Calculations on the (2-12) surface of Sc7Ti4N12 (P-1) with r2SCAN yield a work function of 2.92 eV.
Calculations on the (10-10) surface plane of calcium tin nitride Ca9Sn3N2 (P-3m1) with r2SCAN yield a work function of 3.29 eV.
Calculations on the (310) surface plane of tantalum beryllium boride Ta2BeB2 (P4/mbm) with r2SCAN yield a work function of 4.23 eV.
With PBEsol, we obtain for the (10-12) surface plane of V4CAs3 (P63/mmc) a work function of 4.49 eV.
Calculations on the (11-20) surface plane of potassium aluminum tin phosphide KAl3SnP4 (R3m) with r2SCAN+rVV10 yield a work function of 4.41 eV.
Calculations on the (100) surface plane of lithium nickel rhodium antimonide LiNiRhSb (P4/nmm) (no spin) with PBEsol yield a work function of 4.20 eV.
With PBEsol, we obtain for the (105) surface plane of In2Rb2Sb2I (I4/mmm) a work function of 3.36 eV.
With r2SCAN+rVV10, we obtain for the (01-14) surface plane of Mo2Tc intermetallic (P-3m1) a work function of 4.32 eV.
Calculations on the (211) surface plane of tantalum aluminum antimonide Ta5AlSb2 (I4/mcm) with PBEsol yield a work function of 4.02 eV.
With r2SCAN, we obtain for the (101) surface plane of Sc12C5S7 (C2/m) a work function of 3.19 eV.
With r2SCAN, we obtain for the (001) surface plane of silver(II) oxide (AgO) (P2/c) a work function of 5.65 eV.
With r2SCAN, we obtain for the (310) surface plane of ordered W0.75Mo0.25 (Pm-3n) a work function of 4.46 eV.
Calculations on the (110) surface plane of Pt6AlSn intermetallic (Fm-3m) with r2SCAN yield a work function of 4.66 eV.
With r2SCAN, we obtain for the (131) surface plane of barium scandium telluride BaSc3Te6 (C2/m) a work function of 5.39 eV.
With PBEsol, we obtain for the (11-20) surface of SrPtAg4 (P-6m2) a work function of 3.82 eV.
Calculations on the (0001) surface plane of sodium thorium sulfide NaThS2 (R-3m) with r2SCAN+rVV10 yield a work function of 1.49 eV.